1. AlScY2O6 in P-6m2, no. 187, at 6 GPa: GGA-PBEsol volume 12.1 Å³ per atom
2. CuNi3Co4 in Pmmm, no. 47, at 2 GPa: DFT-LDA longest distance from Cu to its first shell of neighbours 2.450 Å, change in volume -0.790 %
3. hexagonal WC in P-6m2: r²SCAN density of states within about 0.2 eV of the Fermi level 0.131 states/eV per atom
4. CsCl-type ScMg: GGA-PBE elastic constant C44 54.18 GPa, Drude plasma energy (mean over directions) 4.268 eV, resistivity times mean free path, ρλ (mean over directions) 10.04 10⁻¹⁶ Ω m², Poisson's ratio (Hill average) 0.253, longitudinal speed of sound in a polycrystal 6.016 km/s, transverse speed of sound in a polycrystal 3.458 km/s
5. Co3Dy7B8 in P6/mmm, no. 191: GGA-PBE lattice constant a 9.018 Å, lattice constant c 3.739 Å
6. TaCrN2 in P-3m1, on the lattice of TaMoN2: DFT-LDA magnetic moment 0.00 μB per atom
7. ordered Mg0.5Hg0.5Cl2, 2D form: GGA-PBE computed smallest direct gap 2.593 eV
8. AlNb in P-6m2, no. 187: r²SCAN lowest optical phonon at the zone centre (negative if imaginary) 177.9 cm⁻¹